Computed values

amorphous InZnO_x (In/Zn = 1/3), H atom (of a hydroxyl; nearest O at 0.989 and 2.51 Å; its O has Zn at 2.05 Å (which has 4 O), In at 2.21 Å (6 O), Zn at 2.25 Å (5 O)) at interstitial H (charge -1; as a hydroxyl; nearest metals Zn at 2.0 Å, Zn at 2.2 Å, Zn at 2.6 Å, In at 2.6 Å and Zn at 2.7 Å) by r2SCAN meta-GGA (remark: such values missed their lab check, which had only other elements; a learned potential made the glass; it may ionize in a larger cell; metals trap two of the electrons, and in HSE06 such forms are almost never as stable as charge +1) -> ²H quadrupolar coupling constant (C_Q) 0.233 MHz, η (EFG) 0.06
amorphous-phase In2O3, O atom (neighbours In at 2.16 Å (which has 5 O), In at 2.20 Å (5 O), In at 2.22 Å (5 O), In at 2.28 Å (6 O); 2.6 Å from the defect) at an O vacancy (charge +2; the missing O was bonded to 3 In; nearest metals In at 2.2 Å, In at 2.6 Å, In at 2.7 Å, In at 3.4 Å and In at 3.7 Å) by LAK ΔSCF on r2SCAN geometries (remark: not checked against measurements; a learned potential made the glass; includes a lasting rearrangement of the glass; without the cell's charged background, about 0.2 eV higher per unit of positive charge) -> E_B(O 1s) − ⟨E_B(O 1s, defect-free film)⟩ 0.85 eV
bare monoclinic-phase HfO2 (-111) substrate, surface Hf atom (bonded to 6 O, and to F of the adsorbate; 1.1 Å below the adsorbate-free surface's top heavy atom) beside intact adsorbed CF4, at a coverage of 0.76/nm² by HSE06 ΔSCF on r2SCAN+rVV10 geometries (remark: its lab check passed, but had no case like this; its calibration, in a metal, may not carry over; less sure for a transition metal in a compound) -> Hf 4f7/2 binding energy (referenced to the vacuum level of the adsorbate-free surface, calibrated to one measured line) 21.87 eV
hydroxyl-terminated α-Al2O3(0001), 15.3 bridging OH per nm², reaction O-SiMe3* + H2O → O-H* + SiMe3(OH) (inhibitor's displacement; following O-H* + SiMe3(NMe2) → O-SiMe3* + HNMe2; the grafted Si is bonded to one O of the surface), 1.37 nm² surface cell by ωB97M-V//r2SCAN+rVV10 (remark: not checked against measurements; other bonds change too; the saddle covers only part of the step) -> E_a (relative to the adsorbed state) 2.11 eV, transition-state energy relative to the separated reactants 1.49 eV, reverse activation energy from the adsorbed products 2.10 eV